Simulation summary

Compound, Space group, System, Functional, Remark, Result
LaClAt₂, "R3m, no. 160", -, HSE06+D3, -, theoretical smallest direct gap 2.993 eV; G_Hill 5.74 GPa; modulus of elasticity (Hill average) 15.24 GPa; elastic stiffness c11 45.57 GPa; elastic stiffness c12 32.97 GPa; elastic stiffness c13 3.91 GPa
In₃GaNAs₃, "R3m, no. 160", -, GGA-PBEsol, -, density of states N(E) averaged over approximately EF ± 0.2 eV 0.135 states/eV per atom
Ti2Ag3, I4/mmm, at 5 GPa, DFT-LDA, -, density of states N(E) averaged over approximately EF ± 0.2 eV 1.257 states/eV per atom; largest atomic spin magnetic moment 0.000 μB
Ag₅Mn₂Sb, "I4mm, no. 107", -, SevenNet-0 (machine-learned potential), doubtful: it relaxed to a cell whose proportions differ from the given one's by over 8%; without LO-TO splitting, maximum zone-center phonon frequency (no LO-TO splitting) 217 cm^-1